First-principles data

GFN1-xTB (tight binding) gives Al3GaAs3Sb (R3m, #160) a B0 of 51 GPa.

PBEsol gives Zn3CdSeTeS2 (Pmm2, #25) a B0 of 63 GPa.

HSE06 gives K2ZrF6 (potassium hexafluorozirconate) (P-31m, #162) a B0 of 30 GPa.

SevenNet-0 (machine-learned potential) predicts that Ti2SrKO6 (P4/mmm, #123) has a B0 of 160 GPa.

SG4 predicts that ScLi2RbSb2 (P-3m1, #164) has a B0 of 29 GPa.

PBEsol gives NiTiGe half-Heusler a B0 of 161 GPa.

HSE06 gives MgPt2Sc3 (P4/mmm, #123) a B0 of 86 GPa.

PBEsol gives ZnCu2Mn2Hf (Imm2, #44) a B0 of 177 GPa.

HSE06 gives Al6Ga2Mn (P-62m, #189) a B0 of 93 GPa.

PBEsol gives Cu2AgSr (R-3m, #166) a B0 of 56 GPa.

PBEsol predicts that Au4ScZr3 (I4mm, #107) has a B0 of 132 GPa.

r2SCAN predicts that PtMn3N (P-4m2, #115) has a B0 of 136 GPa.